{"compound": "CrSbS3", "space_group": "Pnma", "system": "(001) surface, 6.3 Å film", "method": "HSE06", "surface energy [J/m²]": 0.1}
{"compound": "KZrTe₂", "space_group": "R3m", "method": "optB88-vdW", "density of states within about 0.2 eV of the Fermi level [states/eV per atom]": 0.613, "mean Fermi velocity [10⁵ m/s]": 3.651}
{"compound": "Rb₂CoF₄", "space_group": "I4/mmm", "system": "(001)-oriented surface, 6.8 Å thin film", "method": "PBEsol", "net magnetic moment [μB per atom]": 0.4}
{"compound": "CaY₂Au₃", "space_group": "P4/mmm", "system": "(101)-oriented surface, 10.1 Å thin film", "method": "optB88-vdW", "calculated band gap [eV]": 0.0}
{"compound": "CaGa3Al", "space_group": "I4mm", "method": "r²SCAN+SOC", "density of states within about 0.2 eV of the Fermi level [states/eV per atom]": 0.178}
{"compound": "wolframite-type FeMoO4", "space_group": "P2/c", "system": "(001) surface, 4.9 Å film", "method": "HISS", "net magnetic moment [μB per atom]": 0.7}
{"compound": "MgPt₂Al", "space_group": "P4/mmm", "method": "PBEsol", "lowest optical phonon at the zone centre (negative if imaginary) [cm⁻¹]": 76.23}
{"compound": "ordered Al₀.₂₅Ga₀.₇₅P₀.₅As₀.₅", "space_group": "I4/mmm", "method": "vdW-DF3-opt2", "remark": "doubtful: the cell and its end members may not have kept one structure", "energy of mixing from Al2PAs and Ga2PAs in the P4/mmm structure [meV/atom]": 8.381}
{"compound": "ordered TiSbTe₀.₅Se₀.₅", "space_group": "Imm2", "method": "SCAN+rVV10", "remark": "doubtful: it includes the strain energy of another functional's geometry", "energy of mixing from TiSbTe and TiSbSe in the Immm structure [meV/atom]": 19.46}
{"compound": "chalcopyrite-type zinc tin phosphide", "system": "Ta_Sn, 1 out of 8", "method": "PBEsol", "net spin moment of the cell [μB]": 0.926, "largest spin moment on one atom [μB]": 0.418}
{"compound": "SnGe3Si10", "space_group": "R3m", "system": "In substituting for Si (site 7 of 10), 1 in 30", "method": "PET-OMAD-S (machine-learned potential)", "substitution energy [eV]": 0.9}
{"compound": "Y₂RhNiAl", "space_group": "Imm2", "system": "(100)-oriented surface, 4.1 Å thin film", "method": "PET-OMat-S (machine-learned potential)", "surface energy [J/m²]": 1.2}
{"compound": "RuPtNi₂Al₂", "space_group": "P4mm", "system": "(110)-oriented surface, 9.9 Å thin film", "method": "HSE06", "remark": "doubtful: it includes the strain energy of another functional's geometry", "surface energy [J/m²]": 1.9}
{"compound": "ordered LiBr₀.₅I₀.₅", "space_group": "I4̄2d", "method": "PBEsol", "volume [Å³ per atom]": 28}
{"compound": "TiRh2Si", "space_group": "I4/mmm", "system": "neutral Si vacancy, 32-atom cell", "method": "r2SCAN", "density of states within about 0.4 eV of the Fermi level [states/eV per atom]": 0.359}
{"compound": "ordered AlP₀.₄Sb₀.₆", "space_group": "I4̄m2", "system": "Si_P, 1 out of 10", "method": "HSE06", "calculated widest gap near the Fermi level [eV]": 1.288, "calculated gap between filled and empty levels [eV]": 0.000}
{"compound": "Na2BaFeV2O8", "space_group": "P-3m1", "method": "r2SCAN", "density of states within about 0.4 eV of the Fermi level [states/eV per atom]": 0.192, "spin polarisation near the Fermi level [%]": -99.96, "largest spin moment on one atom [μB]": 3.732}
{"compound": "Mg2ZrRh", "space_group": "P4mm", "system": "(110) surface, 6.9 Å film", "method": "HSE06", "calculated band gap [eV]": 0.0}
{"compound": "Y₃GeTe₂", "space_group": "C2/m", "system": "P_Te (site 1 of 3), 1 out of 12", "method": "LDA", "density of states within about 0.4 eV of the Fermi level [states/eV per atom]": 0.304}
{"compound": "Ga₂Al₄As₅Sb", "space_group": "R3", "method": "r²SCAN+rVV10", "calculated widest gap near the Fermi level [eV]": 1.158, "calculated gap between filled and empty levels [eV]": 1.158}
{"compound": "Sc₂CuS", "system": "slab cut parallel to the (110) plane, about 10 Å thick, orientation given in the ordered crystal's axes, with aluminum in place of the outermost scandium", "method": "PBEsol", "work function [eV]": 3.9}
{"compound": "Ga2S2Te", "space_group": "Cc", "system": "(010) surface, 10.4 Å film", "method": "HSE06", "calculated smallest direct gap [eV]": 1.752}
{"compound": "rutile iridium dioxide", "system": "S_O, 1 out of 16", "method": "LDA", "density of states within about 0.4 eV of the Fermi level [states/eV per atom]": 0.462}
{"compound": "Na₃BrI₂", "space_group": "Immm", "system": "(001)-oriented surface, 13.3 Å thin film", "method": "HSEsol", "calculated band gap [eV]": 4.1}
{"compound": "Ca₂PbBr₆", "space_group": "P3̄1m", "system": "(101̄0)-oriented surface, 18.9 Å thin film", "method": "PBEsol", "electron affinity [eV]": 2.7}
{"compound": "BaNbRhO₆", "space_group": "P312", "system": "(112̄0)-oriented surface, 5.3 Å thin film", "method": "HSE06", "electron affinity [eV]": 5.0}
{"compound": "CsGeTaS₅", "space_group": "P1̄", "system": "(010)-oriented surface, 13.2 Å thin film", "method": "PBEsol", "surface energy [J/m²]": 0.2}
{"compound": "ZrTi2Sn2S10", "space_group": "P3m1", "system": "P substituting for S (site 6 of 10), 1 in 30", "method": "r²SCAN+rVV10", "calculated widest gap near the Fermi level [eV]": 0.268, "calculated gap between filled and empty levels [eV]": 0.000}
{"compound": "YIrPtSi2", "space_group": "P4/nmm", "system": "(100) surface, 8.2 Å film", "method": "PBEsol", "surface energy [J/m²]": 1.9}
{"compound": "Pt5Cu3", "space_group": "P1", "system": "neutral Pt vacancy (site 4 of 5), 24-atom cell, Cu-rich", "method": "HSE06", "remark": "doubtful: it includes the strain energy of another functional's geometry", "formation energy [eV]": 1.3}
{"compound": "AgP2BiSe6", "space_group": "R-3", "system": "sheet, 2 layers", "method": "HSE06@PBE", "ionization potential [eV]": 6.1}
{"compound": "NbPd₆Zn", "space_group": "P4/mmm", "system": "neutral Nb_Zn, relative to the pure elements, supercell of 32 atoms", "method": "MS1", "remark": "doubtful: it includes the strain energy of another functional's geometry", "formation energy [eV]": -0.5}